Computed values

crystal, case, method, remark, result
amorphous phase of InGaZnO4 (3 K/ps quench), "In atom (with a share of the trapped electrons; neighbours O at 2.09, 2.18, 2.23 and 2.28 Å; nearest metal Zn at 2.81 Å; 1.86 Å from the defect) at an O vacancy (charge 0; the missing O was bonded to 2 In and 1 Zn; nearest metals Zn at 1.6 Å, In at 1.9 Å, In at 1.9 Å, Ga at 3.3 Å and Zn at 3.6 Å)", DFT (r2SCAN), "such values missed their lab check, which had only other elements; a learned potential made the glass", quadrupole coupling constant C_Q of ¹¹⁵In 129 MHz; quadrupolar asymmetry 0.79
hydrogenated amorphous silicon carbonitride (SiCN:H) with 39% H (modelled as Si36N22C28H54), "reaction Si-H + CH3OH → Si-OCH3 + H2 of one molecule with one Si-H bond, at one 1.49 Å bond picked for a low product, with the attacked Si bonded to 1 H, 1 N and 2 C, and the leaving H to 1 Si, in the product", r2SCAN+rVV10, the glass is a bond-switching model, internuclear distance r between the attacked silicon and the oxygen of the attacking molecule 1.65 angstrom
ZB AsIn, Rh_In, hybrid DFT (HSE06), -, minimum Rh–As interatomic distance in charge state +1 2.40 angstrom; off-center displacement of Rh (charge state +1) 0.01 angstrom; minimum Rh–As interatomic distance in charge state 0 2.39 angstrom; off-center displacement of Rh (charge state 0) 0.20 angstrom
Ga dangling bond with two As and one O back-bond near the Al2O3/cation-terminated In0.5Ga0.5As(001) interface, "0.3 Å from interface 2 on the In0.5Ga0.5As side, bottom cation-terminated In0.5Ga0.5As(001) surface in contact with Al2O3", hybrid DFT (HSE06), one site in one model; one charge is only metastable; its depth differs with its charge; this method failed its lab check on Si and SiC; includes rebonding, "optical (vertical) defect level for charge -1 → 0, referenced to the valence band edge of In0.5Ga0.5As -0.06 eV; reorganization energy in the final charge state, q = -1 → 0 0.97 eV; mass-weighted distortion ΔQ (0/-1) 16.7 amu^½ Å"
gas-phase ion-pair formation e⁻ + InCl(NMe3) → In(NMe3)⁺ + Cl⁻ + e⁻, -, PBE0-D3(BJ)//ωB97X-D3(BJ), not checked against measurements, 0 K thermochemical threshold energy 5.79 eV
dissociation of adsorbed RuH2(PF3)4 into adsorbed RuH(PF3)4 and adsorbed H on the Ru/Si-terminated (110) surface of CsCl-type RuSi, -, optB88-vdW//rev-vdW-DF2, the same calculation in rev-vdW-DF2 missed its lab check, activation energy (Ea) relative to the adsorbed reactant state 0.28 eV; transition-state energy relative to the gas-phase reactant -0.69 eV
Si(001)–SiO2 interface model 2, Si atom (bonded to 4 O at 1.62 to 1.65 Å; 3.9 Å from the defect's centre; 2.3 Å into the amorphous SiO2 from the interface) at interstitial H (charge +1; 5.4 Å into the amorphous SiO2 from the interface) in a stack, HSE06 ΔSCF, atoms' shifts narrowly missed their lab check; one small model of the interface; the frozen core made Si's shifts 12% too large in test molecules; includes this model's interface dipole, Si 2p XPS chemical shift from the mean binding energy inside the defect-free silicon 5.03 eV
gaseous SnEt3, name: triethyltin, ωB97M-V without VV10//ωB97X-D3(BJ), -, permanent dipole moment 0.35 D